Calculated properties

Formula & System & Functional & Remark & Result \\
\hline
clean anatase-TiO2(101) slab & C atom (bonded to 3 H and Al; one of 2 alike) of intact adsorbed AlMe2(OiPr), coverage 0.86 per nm² & PBEsol ΔSCF on r²SCAN+rVV10 geometries & its lab check passed, but had no case like this & binding energy Eb of the carbon 1s level with respect to the vacuum level of the surface without adsorbates (calibrated to one measured line) 288.52 eV \\
monoclinic hafnium oxide & V_O–C_O pair, on the O site with 4 Hf neighbours at a mean 2.20 Å and the O site with 3 Hf neighbours at a mean 2.08 Å, net spin 0 μB at charge +2 and 1 μB at charge +1, in a metastable form at charge +2 & HSE06 & one charge is never the lowest (negative U); a lower electronic state was found; such energies were too low in their lab check & vertical transition energy for radiative electron capture, initial charge state +2 0.58 eV; vertical optical transition energy for electron ionization at q = +1 5.34 eV \\